Calculations on Mg$_\text{Ir}$ in A15 Ti$_{3}$Ir (12.5% Mg substitution) with HSE12s yield an average DOS within approximately ±0.4 eV of the Fermi level of 0.939 states/eV per atom. With DFT (PBEsol), we obtain for Ir$_\text{Ni}$ in L12 Ni$_{3}$Fe (on 1 of 24 sublattice sites) an average DOS within approximately ±0.4 eV of the Fermi level of 0.912 states/eV per atom, a spin polarization near E$_{F}$ of -50.11 % and a highest spin moment of any atom of 2.864 Bohr magnetons. With DFT (PBEsol), we obtain for Mn substituting for Sb in CuSbSe (P213) (1 in 8) an average DOS within approximately ±0.4 eV of the Fermi level of 0.397 states/eV per atom, a spin polarization near E$_{F}$ of -6.18 %, a net spin magnetic moment per cell of 4.637 Bohr magnetons and a highest spin moment of any atom of 4.241 Bohr magnetons. Calculations on V$_\text{P}$[0] (site 1 of 3) in orthorhombic In$_{6}$P$_{5}$As (Pmm2, #25) (pure-element reservoirs, 24-atom supercell) with SOGGA (remark: doubtful: it includes the strain energy of another functional's geometry) yield a formation energy E$_{f}$ of 2.57 eV. With HSE12s, we obtain for Sb$_\text{As}$[0] (site 3 of 3) in monoclinic In$_{4}$Ga$_{2}$As$_{3}$Sb$_{3}$ (Pm, #6) (24 atoms per supercell) an average DOS within approximately ±0.4 eV of the Fermi level of 0.039 states/eV per atom. With HISS, we obtain for hexagonal CaCdPH(11$\bar{2}$0) (P6$_{3}$mc, #186) (10.5 Å thick film) an EA of 2.54 eV. With LAK, we obtain for monoclinic Cs$_{2}$BaThS$_{4}$ (P2/m, #10) a formation energy per atom of -2.13 eV per atom. Calculations on the (100) surface of KGeF3 (P21/m) (13.5 Å film) with hybrid DFT (HSE06) yield a VBM depth below vacuum of 5.82 eV. With vdW-DF2, we obtain for tetragonal Mg$_{2}$PtSn (P4/mmm, #123) a C$_{33}$ of 51.94 GPa, a C$_{44}$ of 0.86 GPa, a polycrystalline Poisson's ratio ν (Hill average) of 0.449, a polycrystalline P-wave velocity of 2.784 km/s, a v$_{t}$ (polycrystal) of 0.847 km/s and a θ$_{D}$ from the mean sound velocity of 103.1 K. Calculations on Y6CSe5 (C2/m) with rev-vdW-DF2 yield an average DOS within approximately ±0.4 eV of the Fermi level of 0.406 states/eV per atom. With DFT (PBEsol), we obtain for Ga$_\text{Ni}$ in L12 PtNi$_{3}$ (Pm$\bar{3}$m, #221) (on 1 of 24 sublattice sites) an average DOS within approximately ±0.4 eV of the Fermi level of 1.475 states/eV per atom, a spin polarization near E$_{F}$ of -47.47 %, a net spin magnetic moment per cell of 16.89 Bohr magnetons and a highest spin moment of any atom of 0.688 Bohr magnetons. With hybrid DFT (HSE06), we obtain for V$_\text{F}$[0] (next to 1 Cr and 1 Ni) in weberite Na$_{2}$NiCrF$_{7}$ (44 atoms per supercell) (remark: not the ground state) a theoretical largest gap near E$_{F}$ of 2.423 eV, a theoretical HOMO-LUMO gap of 2.423 eV, a net spin magnetic moment per cell of 19 Bohr magnetons and a highest spin moment of any atom of 2.837 Bohr magnetons. With optB86b-vdW, we obtain for Zr$_\text{La}$ (site 1 of 2) in orthorhombic La$_{3}$Ru (Pnma, #62) (8.33% Zr substitution) an average DOS within approximately ±0.4 eV of the Fermi level of 1.199 states/eV per atom. With GFN1-xTB (tight binding), we obtain for cubic diamond (carbon) a polycrystalline P-wave velocity of 18.36 km/s, a v$_{t}$ (polycrystal) of 11.91 km/s and a θ$_{D}$ from the mean sound velocity of 2195 K. Experiment gives it a longitudinal speed of sound of 18.6 km/s (diamond), a transverse speed of sound of 12.3 km/s (diamond, derived from measured elastic constants) and a Debye temperature of 2230 K (diamond). Calculations on Pb$_\text{Ga}$ in cubic Ca$_{3}$GaO (Pm$\bar{3}$m, #221) (on 1 of 7 sublattice sites) with SCAN+rVV10 (remark: doubtful: it includes the strain energy of another functional's geometry) yield a ΔE$_{sub}$ of -1.45 eV. Calculations on Co substituting for Ni in PdNi2S4 (I41/amd) (1 in 8) with MACE-MPA-0 (machine-learned potential) yield a ΔE$_{sub}$ of -0.28 eV. With PET-OMat-S (machine-learned potential), we obtain for rhombohedral Ta$_{3}$V$_{3}$Si$_{2}$ (R32, #155) a shear modulus (VRH average) of 83.12 GPa, an aggregate Young's modulus Y (VRH) of 215.8 GPa, a highest phonon frequency at q = 0 for the cell used in the calculation of 298.5 1/cm, a formation energy referenced to the Pm$\bar{3}$n phases of V$_{3}$Si and Ta$_{3}$Si of 39.72 meV per atom, a polycrystalline Poisson's ratio ν (Hill average) of 0.298 and a polycrystalline P-wave velocity of 5.264 km/s. Calculations on tetragonal SrMgPd$_{2}$Ga(100) (I$\bar{4}$m2, #119) (8.4 Å thick film) with DFT (PBEsol) yield a specific surface energy of 0.99 J/m2. Calculations on trigonal Au$_{7}$Cu$_{2}$ (P$\bar{3}$1m, #162) with r2SCAN+SOC yield an average DOS within approximately ±0.4 eV of the Fermi level of 0.275 states/eV per atom. With hybrid DFT (HSE06), we obtain for a neutral O vacancy (site 3 of 3) in Sr2Zn3O5 (Immm) (50-atom cell, from the pure elements) (remark: doubtful: it includes the strain energy of another functional's geometry) a formation energy E$_{f}$ of 4.15 eV. With hybrid DFT (HSE06), we obtain for monoclinic SrTi$_{2}$O$_{5}$ (C2, #5) a theoretical largest gap near E$_{F}$ of 3.673 eV and a theoretical HOMO-LUMO gap of 3.673 eV. Calculations on Sr3FeCu2O9 (P-3) with DFT-LDA yield an average DOS within approximately ±0.4 eV of the Fermi level of 0.614 states/eV per atom, a spin polarization near E$_{F}$ of -14.80 % and a highest spin moment of any atom of 2.341 Bohr magnetons. With hybrid DFT (HSE06), we obtain for cubic silver antimony ditelluride(110) (Fd$\bar{3}$m, #227) (12.0 Å thick film) a theoretical minimum direct energy gap of 1.140 eV. Calculations on tetragonal BaZrIr(100) (P4/nmm, #129) (9.3 Å thick film) with DFT (PBEsol) yield an average DOS within approximately ±0.2 eV of the Fermi level of 1.185 states/eV per atom. Calculations on P$_\text{As}$ in hexagonal Hf$_{6}$MnAs$_{2}$ (P$\bar{6}$2m, #189) (on 1 of 6 sublattice sites) with PET-OMat-S (machine-learned potential) yield a ΔE$_{sub}$ of -0.41 eV. With r2SCAN+D3(BJ), we obtain for P substituting for S (site 3 of 4) in NbWS2Se2 (Cm) (1 in 8) an average DOS within approximately ±0.4 eV of the Fermi level of 0.406 states/eV per atom. With rVV10, we obtain for AlB2-type hafnium diboride an average DOS within approximately ±0.4 eV of the Fermi level of 0.095 states/eV per atom. Calculations on V$_\text{Zn}$[0] (next to 3 Se and 1 Te) in monoclinic Cd$_{4}$Zn$_{2}$Se$_{5}$Te (Cm, #8) (36 atoms per supercell) with BLYP (remark: doubtful: the moment doesn't fit the electron count, so bands are partly filled on this k-mesh) yield a net spin magnetic moment per cell of 1.036 Bohr magnetons and a highest spin moment of any atom of 0.223 Bohr magnetons. Calculations on trigonal ordered Sn$_{0.5}$Ge$_{0.25}$Si$_{0.25}$(10$\bar{1}$0) (P$\bar{3}$m1, #164) (H-passivated thin film, t = 3.7 Å) with hybrid DFT (HSE06) yield a theoretical minimum direct energy gap of 1.006 eV. With DFT-LDA, we obtain for Rb$_\text{Ca}$[0] in tetragonal Rb$_{2}$CaCl$_{2}$I$_{2}$ (I4/mmm, #139) (35 atoms per supercell) a net spin magnetic moment per cell of 0.915 Bohr magnetons and a highest spin moment of any atom of 0.160 Bohr magnetons. With hybrid DFT (HSE06), we obtain for orthorhombic TaMoRuCo$_{5}$ (Amm2, #38) an average volume per atom of 11.8 Å³/atom. Calculations on Nb$_\text{i}$[0] in trigonal AlNbCN (P3m1, #156) (pure-element reservoirs, 36-atom supercell) with DFT (PBEsol) (remark: doubtful: a reported test of magnetic order or of stability may not show what is said of it) yield a formation energy E$_{f}$ of 1.22 eV.